cubic ordered Mg0.75Zn0.25Se (P-43m, No. 215), carriers: holes by a model fitted to full electron-phonon transport (PBEsol, on bands fitted to HSE06's, with spin-orbit coupling) => best power factor with holes, as a mean over directions, by a model fitted to full matrix elements 5.7 μW/(cm K²)